Computed values

formula & space group & theory & remark & CBM effective mass [m0] \\
\hline
GaB4As4Sb & I-4 & DFT (LDA) & - & 0.30 \\
Na3NbSe4 & No. 217 & DFT-PBEsol & - & 0.85 \\
CaAl2As2 & No. 166 & HLE17 & - & 0.43 \\
ordered Mg0.75Cd0.25O & No. 166 & TASK & - & 0.52 \\
SrSiN2 & No. 122 & DFT-PBEsol & - & 1.03 \\
BeHg2Cd2S5 & No. 44 & r2SCAN-L & - & 0.13 \\
Hf2Ti2N4SO & Amm2 & DFT-PBEsol & doubtful & 0.28 \\
CsCaP & No. 129 & PBEsol+SOC & - & 0.54 \\
Rb2AuCuSe2 & No. 12 & DFT-r2SCAN & - & 0.37 \\
SrPtO3 & No. 63 & mBJ & doubtful & 1.23 \\
GaAl2B2As5 & No. 44 & DFT-PBEsol & doubtful: the gap is so narrow that the bands may be inverted & 0.36 \\
Rb2MgC2O6 & R-3m & optB88-vdW & - & 1.23 \\